formula & space group & system & functional & remark & result \\
\hline
Ti2GeN & R-3m & - & rVV10 & - & density of states within about 0.2 eV of the Fermi level 0.695 states/eV per atom; mean Fermi velocity 3.726 10⁵ m/s \\
Al$_7$Pt & Fm-3m & - & rev-vdW-DF2 & doubtful & density of states within about 0.2 eV of the Fermi level 0.407 states/eV per atom \\
CrB-type ScSi & Cmcm & - & GAM & - & density of states within about 0.2 eV of the Fermi level 0.485 states/eV per atom; mean Fermi velocity 4.875 10⁵ m/s \\
Ta2HfMoP4 & P3m1 & on the lattice of Ta2NbMoP4 & DFT (r2SCAN) & - & density of states within about 0.2 eV of the Fermi level 0.252 states/eV per atom \\
CoIrV & P6$_3$/mmc & (0001) biaxial strain, ε = -1.5% & SG4 & - & density of states within about 0.2 eV of the Fermi level 0.729 states/eV per atom; energy relative to the unstrained cell 12.21 meV/atom; mean in-plane stress, positive in tension -10.74 GPa \\
LaZn$_3$Ca$_2$ & P4/mmm & - & DFT (LDA) & - & density of states within about 0.2 eV of the Fermi level 0.763 states/eV per atom \\
AuPdZr$_4$ & Cmmm & - & optPBE-vdW & - & density of states within about 0.2 eV of the Fermi level 0.618 states/eV per atom \\
Sc$_2$PBi & P6$_3$/mmc & at 0.5 GPa & r2SCAN+SOC & - & density of states within about 0.2 eV of the Fermi level 0.465 states/eV per atom \\
La$_2$CaTe$_3$ & P-3m1 & - & r2SCAN+rVV10 & - & density of states within about 0.2 eV of the Fermi level 0.487 states/eV per atom \\
VCsS$_2$ & C2/c & fixed CsVSe$_2$ cell & DFT-PBEsol & - & density of states within about 0.2 eV of the Fermi level 0.605 states/eV per atom; spin polarisation near the Fermi level -57.91 %; largest spin moment on one atom 0.389 μB \\
Pt$_2$BaAs & I-42d & at 1 GPa & hybrid DFT (HSE06) & doubtful & density of states within about 0.2 eV of the Fermi level 0.203 states/eV per atom \\
Pd$_4$Ge & Cmmm & - & r2SCAN+rVV10 & - & density of states within about 0.2 eV of the Fermi level 0.391 states/eV per atom \\
Pd$_2$Ta & Immm & - & DFT-PBEsol & - & density of states within about 0.2 eV of the Fermi level 0.585 states/eV per atom; mean Fermi velocity 5.261 10⁵ m/s; Drude plasma energy (mean over directions) 5.598 eV; resistivity times mean free path, ρλ (mean over directions) 9.161 10⁻¹⁶ Ω m² \\
GaIrGe & F-43m & - & HISS & - & density of states within about 0.2 eV of the Fermi level 0.437 states/eV per atom; mean Fermi velocity 9.396 10⁵ m/s \\
AlCo$_2$Mn & Fm-3m & (111) biaxial strain, ε = -1.2% & DFT-PBEsol & - & density of states within about 0.2 eV of the Fermi level 0.497 states/eV per atom; mean Fermi velocity 1.643 10⁵ m/s; spin polarisation near the Fermi level 88.19 %; largest spin moment on one atom 2.557 μB; energy relative to the unstrained cell 5.035 meV/atom; mean in-plane stress, positive in tension -6.222 GPa \\
LiTaTi$_2$ & P4/mmm & - & DFT-PBEsol & - & density of states within about 0.2 eV of the Fermi level 1.234 states/eV per atom; mean Fermi velocity 2.452 10⁵ m/s; Drude plasma energy (mean over directions) 4.034 eV; Drude plasma energy (in the basal plane) 4.361 eV; Drude plasma energy (along c) 3.285 eV; resistivity times mean free path, ρλ (mean over directions) 9.783 10⁻¹⁶ Ω m² \\